Calculated properties

formula  space group  case  method  remark  mass-weighted displacement ΔQ between the charge states (+5/+4) [amu^½ Å]  largest displacement of an atom between the charge states (+5/+4) [Å]
monoclinic hafnia  P2_1/c  interstitial Ta (Ta_i), spin-polarized, total moment 0 μB at charge state +5 and 1 μB at charge state +4  HSE06  the same atoms are lower as another defect; an unsure charge correction  2.12  0.10